- dissociation of adsorbed RhO into adsorbed Rh and O on Rh(100): harmonic transition-state theory on rev-vdW-DF2 (remark: this method missed its lab check on barriers) log10(k_1/s⁻¹), forward step, T = 200 °C 10.4, log10(k_1/s⁻¹), forward step, T = 300 °C 10.9, log10(k_1/s⁻¹), forward step, T = 400 °C 11.2, log10 of the reverse rate constant in s⁻¹ at 300 °C, per site at unit coverages 9.1
- Ir(cyclo[CH2CHCHCHCHCH])(MeCp)* ⟶ Ir(MeCp)* + cyclo[CH2CHCHCHCHCH]* over iridium(100): harmonic transition-state theory on RPBE//rev-vdW-DF2 (remark: a bond is so stretched that an adsorbate may be little more than its pieces; an adsorbate's ring lies on the surface, and has nearly left its metal; the barrier may be too low, as DFT didn't follow the whole path) log10(k_1/s⁻¹), forward step, T = 200 °C 8.6, log10(k_1/s⁻¹), forward step, T = 300 °C 9.3, log10(k_1/s⁻¹), forward step, T = 400 °C 9.8
- the reaction CH3CH2OH* → CH3CHOH* + H* on Ru(0001) precovered with 1.3 dmpd per nm², 1.59 nm² cell, dmpd: 2,4-dimethylpentadienyl: harmonic transition-state theory on optB88-vdW//rev-vdW-DF2 (remark: the same calculation in rev-vdW-DF2 missed its lab check on clean surfaces' barriers) log10(k_1/s⁻¹), forward step, T = 200 °C 5.5, log10(k_1/s⁻¹), forward step, T = 300 °C 6.7, log10(k_1/s⁻¹), forward step, T = 400 °C 7.5, log10 of the reverse rate constant in s⁻¹ at 300 °C, per site at unit coverages 6.2